Crystal, Symmetry, Case, Method, Remark, Result
Mg₁₂In₃Bi, P4/mmm, "Cᵢ× defect, supercell size: 32 atoms, reference: pure elements", PET-OMAD-S (machine-learned potential), -, defect formation enthalpy ΔH_f 0.50 eV
KMnCl3, P4/mbm, "(100) surface, 10.3 Å film", PBEsol, not the ground state, ionization potential 5.16 eV
CoNi₃Cu₂, P-3m1, "(0001) face, slab thickness = 12.2 Å", PBEsol, -, magnetization M 0.53 μB/atom
RhSbS₃, P2₁/m, "two-dimensional crystal, 2L", HSE06+D3(BJ), -, calculated band gap 0.88 eV
Zr₃Ti₃GeSi₂, P31m, -, HSE06, -, density of states N(E) averaged over approximately E_F ± 0.4 eV 0.477 states/eV per atom
LaZn5Ga2, Immm, "Al substituting for Ga, 1 in 8", PBEsol, -, energy of substitution 0.29 eV
GaAl₃Sb₄, Cc, "V_Sb× defect (site 4 of 4), supercell size: 32 atoms, reference: pure elements", HSE06, doubtful: it includes the strain energy of another functional's geometry, defect formation enthalpy ΔH_f 3.87 eV
Ca₂MnI₆, P-31m, "two-dimensional crystal, 2L", SOGGA, -, largest atomic spin magnetic moment 4.374 μB